[r²SCAN] triclinic Cu2RuWO6 (P1, No. 1) (remark: the magnetic order is undecided): net magnetization = 0.01 μB per atom
[r2SCAN+rVV10] orthorhombic Ge2TeS (Pmc21, No. 26): net magnetization = 0.00 μB per atom